| crystal | space group | method | remark | K/G | vl [km s⁻¹] | S-wave velocity VS [km s⁻¹] | average elastic wave velocity vm [km s⁻¹] | Debye temperature TD [K] | κL,min [W/(m K)] | experimental value |
|---|---|---|---|---|---|---|---|---|---|---|
| SrCaCr(PO4)2 | P-1 | r2SCAN+U | - | 2.43 | 5.67 | 2.92 | 3.27 | 418 | 1.2 | - |
| Gd3Au3Bi4 | I-43d | r2SCAN+rVV10 | - | 2.04 | 3.29 | 1.79 | 2.00 | 201 | 0.44 | - |
| BiScS2 | P2/c | r2SCAN+rVV10 | metallic, and in good metals electrons carry most of the heat | 3.50 | 4.15 | 1.89 | 2.13 | 219 | 0.52 | - |
| LaAgIn2 | Cmcm | r²SCAN | metallic, and in good metals electrons carry most of the heat | 2.07 | 3.67 | 1.99 | 2.22 | 226 | 0.50 | - |
| Pt9Cu3B5 | P-62m | r²SCAN | metallic, and in good metals electrons carry most of the heat | 5.68 | 4.39 | 1.66 | 1.88 | 242 | 0.80 | - |
| CrFeCoGe | Imm2 | r²SCAN | metallic, and in good metals electrons carry most of the heat | 1.77 | 5.91 | 3.35 | 3.73 | 488 | 1.4 | - |
| ZrTaS4 | C2/m | r2SCAN+rVV10 | metallic, and in good metals electrons carry most of the heat | 1.42 | 4.00 | 2.41 | 2.67 | 288 | 0.65 | - |
| Hf2RuPdSb2 | I-42d | r²SCAN | - | 2.24 | 4.66 | 2.47 | 2.76 | 299 | 0.71 | - |
| YP5O14 | C2/c | r²SCAN | - | 1.64 | 6.08 | 3.52 | 3.91 | 497 | 1.3 | - |
| AgAlP2S6 | Fdd2 | r²SCAN | - | 2.03 | 3.98 | 2.17 | 2.42 | 256 | 0.58 | - |
| SrRu4Sn6 | I-42m | r²SCAN | metallic, and in good metals electrons carry most of the heat | 2.02 | 4.82 | 2.63 | 2.94 | 314 | 0.72 | - |
| C22H34MnN6O12 | P-1 | r2SCAN+rVV10 | - | 2.48 | 4.62 | 2.37 | 2.65 | 385 | 1.2 | - |
| ScAl2Sn | I4/mmm | r²SCAN | metallic, and in good metals electrons carry most of the heat | 1.35 | 5.98 | 3.65 | 4.03 | 447 | 1.0 | - |
| In(TeO3)Br | P21/c | r2SCAN+rVV10 | - | 1.54 | 3.64 | 2.15 | 2.38 | 274 | 0.66 | - |
| ScMgPtIn | F-43m | r²SCAN | metallic, and in good metals electrons carry most of the heat | 3.31 | 4.07 | 1.89 | 2.13 | 238 | 0.62 | - |
| γ′-GaSe | - | r2SCAN+rVV10 | - | 1.59 | 3.41 | 2.00 | 2.21 | 226 | 0.49 | GaSe (hexagonal, P63/mmc): Debye temperature = 190 K (at 0 K) |